Calculated properties

electron-induced loss of a singly charged chlorine cation from gas-phase WCl5(NH2) leaving neutral WCl4(NH2) and 2 free electrons by ωB97M-V//ωB97X-D3(BJ) (remark: not checked against measurements) -> thermochemical threshold at 0 K 14.68 eV
the gas-phase ion-pair formation e⁻ + AuCl(N2) → Au(N2)⁺ (rearranged) + Cl⁻ + e⁻ by CCSD(T)//ωB97X-D3(BJ) (remark: not checked against measurements) -> thermochemical threshold at 0 K 8.63 eV
gas-phase dissociative electron attachment e⁻ + HNMe2 → NHMe⁻ + CH3, parent molecule: dimethylamine by ωB97M-V//ωB97X-D3(BJ) (remark: not checked against measurements) -> thermochemical threshold at 0 K 3.04 eV
the gas-phase ion-pair formation e⁻ + As(OMe)2 → As(OMe)⁻ + OCH3⁺ (rearranged) + e⁻ by B2GP-PLYP-D3(BJ)//ωB97X-D3(BJ) (remark: not checked against measurements) -> thermochemical threshold at 0 K 9.41 eV